HfO (hafnium monoxide) [P-62m] was studied in r²SCAN, where its ρ_calc equals 12.98 g/cm^3, its energy above the lowest-energy combination of other phases equals 80 meV/atom and its atomization energy per atom equals 7.39 eV atom⁻¹.